DFT results

## NaBa2Sr2B3N6 (space group Fmmm), using the NaSr2Pb2B3N6 cell parameters
HSE12 results
electron effective mass: 0.38 m_e

## C8H8O2S2 (space group P-1)
rVV10 results
electron effective mass: 2.96 m_e

## BeCd5Te6 (space group P3m1)
r²SCAN results
electron effective mass: 0.11 m_e

## YAgSe2 (space group C2/m), +3% biaxial strain in the (100) plane
PBEsol results
remark: doubtful
electron effective mass: 0.19 m_e

## Hg2NCl (space group P63/mmc)
r²SCAN results
electron effective mass: 0.34 m_e

## Li3CuCl6 (space group R3)
r²SCAN results
electron effective mass: 1.84 m_e

## KBaP (space group F-43m), under biaxial strain of -1.2% in the (110) plane
r²SCAN results
remark: doubtful
electron effective mass: 0.28 m_e

## K2HgSiSe4 (space group I-42m), using the K2HgGeSe4 cell parameters
r²SCAN results
remark: doubtful
electron effective mass: 0.36 m_e

## LiAlW2O8 (space group P-3m1)
AM05 results
electron effective mass: 2.80 m_e

## AgCd2AlSe4 (space group Cm)
PBEsol results
remark: doubtful: the gap is so narrow that the bands may be inverted
electron effective mass: 0.07 m_e

## Ag2ZnGa2S5 (space group Cm), under biaxial strain of -1.5% in the (001) plane
r²SCAN results
electron effective mass: 0.18 m_e

## Ge2Bi2Se5, sheet
HSE06 results
electron effective mass: 0.13 m_e

## C5H8Te3 (space group C2/c)
r2SCAN+D3(BJ) results
electron effective mass: 1.00 m_e

## FrCrS2 (space group R-3m)
MS2 results
electron effective mass: 0.46 m_e

## Mg2SnGe2O8 (space group C2/m)
mBJ results
electron effective mass: 0.44 m_e

## chalcopyrite-type zinc silicon phosphide, under biaxial strain of -1.6% in the (110) plane
r²SCAN results
electron effective mass: 0.34 m_e
experimental value: unstrained ZnSiP2 (I-42d): electron mass 0.4 m_e (single crystal)

## C5H5ClIN (space group P21/m)
rVV10 results
remark: doubtful
electron effective mass: 2.18 m_e

## Cs2ScI5 (space group P4/mmm)
LDA results
remark: doubtful
electron effective mass: 2.86 m_e

## Rb6H4ClF (space group C2/m), using the K6H4ClF cell parameters
r²SCAN results
electron effective mass: 0.59 m_e

## MgLa2ZrO6 (space group R-3)
r²SCAN results
electron effective mass: 2.08 m_e

## Ba5Sb2OSe (space group P4/mmm)
LDA results
electron effective mass: 0.25 m_e

## MgCuInTe3 (space group Cm)
r²SCAN results
electron effective mass: 0.12 m_e

## Cs2InH5 (space group P4/mmm)
r²SCAN results
electron effective mass: 0.42 m_e

## CIN (space group Pmmn)
rev-vdW-DF2 results
electron effective mass: 1.39 m_e

## Lu2Cu2SrPbS6 (space group Amm2), uniaxial [100] strain of -1.5%
HSE06 results
remark: doubtful
electron effective mass: 0.61 m_e

## C6H7FO3 (space group P1)
r2SCAN+D3(BJ) results
electron effective mass: 1.97 m_e

## C26H18N4Ni (space group Cmc2_1), at p = 4.5 GPa
HSE06 results
electron effective mass: 1.52 m_e

## platinum tetrafluoride (space group I4_1md), under uniaxial strain of +1.5% in the [110] direction, other dimensions fixed
r²SCAN results
remark: doubtful: the cell may not be fully relaxed
electron effective mass: 4.70 m_e

## CO2 (space group Cmce)
HSE06 results
electron effective mass: 0.71 m_e

## 1T-hafnium diselenide, uniaxial [0001] strain of -1.5%
MN12-SX results
electron effective mass: 0.52 m_e

## BaSr3SeTe3 (space group Amm2), under biaxial strain of +2% in the (010) plane
HSE06 results
remark: doubtful
electron effective mass: 0.37 m_e

## HgPbZnCdS4 (space group Cm)
BEEF-vdW results
electron effective mass: 0.35 m_e